- Zn$_2$OSe (I$\bar{4}$2d): DFT-PBEsol volume 16.2 Å³/atom